First-principles data

substitutional N on an O site near the amorphous HfO$_2$/amorphous InGa$_3$Zn$_2$O$_8$ interface, d = 1.5 Å from interface 1 into a-InGa$_3$Zn$_2$O$_8$, first shell 2 Ga / 1 Hf
functional: HISS
remark: one site in one model; the glass itself may hold the carrier; includes a wider rearrangement of the stack; not converged with the cell's size; its depth differs with its charge; the same calculation in HSE06 missed its lab check
trap energy E$_T$ − E$_V$ for the +5/+4 transition, with respect to the a-InGa$_3$Zn$_2$O$_8$ valence band: 2.92 eV